Simulation summary

CoAl(110) slab with one Ga atom substituted at the Al site 4.1 Å below its Al/Co-terminated surface by rev-vdW-DF2 => height of Ga relative to the top atomic plane of the clean surface -4.12 Å, Ga off-centering distance 0.00 Å, nearest-neighbor Ga–Co distance 2.44 Å, nearest-neighbor Ga–Al distance 2.85 Å, Bader effective charge of Ga 0.17 e, maximum displacement of the host atoms 0.02 Å
Si-terminated TaSi2(10-12) surface with one Si atom at 1.9 Å depth replaced by Ga by rev-vdW-DF2 => height of Ga relative to the top atomic plane of the clean surface -1.94 Å, Ga off-centering distance 0.05 Å, nearest-neighbor Ga–Si distance 2.54 Å, nearest-neighbor Ga–Ta distance 2.61 Å, Bader effective charge of Ga -0.22 e, maximum displacement of the host atoms 0.07 Å
Ga occupying a single Ru vacancy in CsCl-type RuSi, 4.2 Å below the mixed Ru–Si termination of the (110) surface by rev-vdW-DF2 => height of Ga relative to the top atomic plane of the clean surface -4.15 Å, Ga off-centering distance 0.09 Å, nearest-neighbor Ga–Si distance 2.61 Å, nearest-neighbor Ga–Ru distance 2.75 Å, Bader effective charge of Ga 0.32 e, maximum displacement of the host atoms 0.17 Å
one Ga atom in Mo(111) (substitutional site, top surface layer) by rev-vdW-DF2 => height of Ga relative to the top atomic plane of the clean surface 0.15 Å, Ga off-centering distance 0.15 Å, nearest-neighbor Ga–Mo distance 2.66 Å, Bader effective charge of Ga -0.21 e, maximum displacement of the host atoms 0.07 Å
Ga in place of one Ru atom in the top plane of the Ru(0001) surface by rev-vdW-DF2 => height of Ga relative to the top atomic plane of the clean surface 0.23 Å, Ga off-centering distance 0.23 Å, nearest-neighbor Ga–Ru distance 2.76 Å, Bader effective charge of Ga 0.24 e, maximum displacement of the host atoms 0.05 Å
Ga in place of one Pt atom 4.0 Å below the Si-terminated PtSi(011) surface, axes b < a < c by rev-vdW-DF2 => height of Ga relative to the top atomic plane of the clean surface -3.79 Å, Ga off-centering distance 0.22 Å, nearest-neighbor Ga–Si distance 2.53 Å, nearest-neighbor Ga–Pt distance 2.68 Å, Bader effective charge of Ga 0.41 e, maximum displacement of the host atoms 0.18 Å
Ga_Mo in MoSi2(110) (tetragonal, Mo/Si termination, site depth 2.3 Å) by rev-vdW-DF2 => height of Ga relative to the top atomic plane of the clean surface -1.69 Å, Ga off-centering distance 0.62 Å, nearest-neighbor Ga–Si distance 2.66 Å, nearest-neighbor Ga–Mo distance 2.75 Å, Bader effective charge of Ga 0.24 e, maximum displacement of the host atoms 0.60 Å
Ga in place of one Si atom in the top plane of the Si-terminated CoSi2(111) surface by rev-vdW-DF2 => height of Ga relative to the top atomic plane of the clean surface 0.28 Å, Ga off-centering distance 0.28 Å, nearest-neighbor Ga–Co distance 2.41 Å, nearest-neighbor Ga–Si distance 2.80 Å, Bader effective charge of Ga 0.33 e, maximum displacement of the host atoms 0.03 Å
Ga in place of one Al atom 5.4 Å below the Al-terminated Al3Ti(110) surface by rev-vdW-DF2 => height of Ga relative to the top atomic plane of the clean surface -5.36 Å, Ga off-centering distance 0.01 Å, nearest-neighbor Ga–Al distance 2.70 Å, nearest-neighbor Ga–Ti distance 2.85 Å, Bader effective charge of Ga -1.07 e, maximum displacement of the host atoms 0.01 Å
substitutional Ga at a site 3.9 Å below the Pd(100) surface by rev-vdW-DF2 => height of Ga relative to the top atomic plane of the clean surface -3.87 Å, Ga off-centering distance 0.01 Å, nearest-neighbor Ga–Pd distance 2.72 Å, Bader effective charge of Ga 0.71 e, maximum displacement of the host atoms 0.04 Å
one Ga atom in W(110) (substitutional site, top surface layer) by rev-vdW-DF2 => height of Ga relative to the top atomic plane of the clean surface 0.37 Å, Ga off-centering distance 0.37 Å, nearest-neighbor Ga–W distance 2.80 Å, Bader effective charge of Ga -0.14 e, maximum displacement of the host atoms 0.04 Å
one Ga atom in Ta(110) (substitutional site, top surface layer) by rev-vdW-DF2 => height of Ga relative to the top atomic plane of the clean surface 0.01 Å, Ga off-centering distance 0.01 Å, nearest-neighbor Ga–Ta distance 2.83 Å, Bader effective charge of Ga -0.59 e, maximum displacement of the host atoms 0.08 Å
Al-terminated Al3Ta(110) surface with one Al atom at 4.0 Å depth replaced by Ga by rev-vdW-DF2 => height of Ga relative to the top atomic plane of the clean surface -3.97 Å, Ga off-centering distance 0.00 Å, nearest-neighbor Ga–Ta distance 2.69 Å, nearest-neighbor Ga–Al distance 2.87 Å, Bader effective charge of Ga -0.61 e, maximum displacement of the host atoms 0.02 Å
Ga_Cu in CuAl2(001) (θ phase, Al-terminated, site depth 1.0 Å) by rev-vdW-DF2 => height of Ga relative to the top atomic plane of the clean surface -0.49 Å, Ga off-centering distance 0.48 Å, nearest-neighbor Ga–Al distance 2.58 Å, nearest-neighbor Ga–Cu distance 2.79 Å, Bader effective charge of Ga -1.31 e, maximum displacement of the host atoms 0.27 Å
one Ga atom in Cu(110) (substitutional site, top surface layer) by rev-vdW-DF2 => height of Ga relative to the top atomic plane of the clean surface 0.17 Å, Ga off-centering distance 0.17 Å, nearest-neighbor Ga–Cu distance 2.55 Å, Bader effective charge of Ga 0.21 e, maximum displacement of the host atoms 0.03 Å
Ga in place of one Ir atom 4.4 Å below the Ir(111) surface by rev-vdW-DF2 => height of Ga relative to the top atomic plane of the clean surface -4.41 Å, Ga off-centering distance 0.01 Å, nearest-neighbor Ga–Ir distance 2.73 Å, Bader effective charge of Ga 0.81 e, maximum displacement of the host atoms 0.03 Å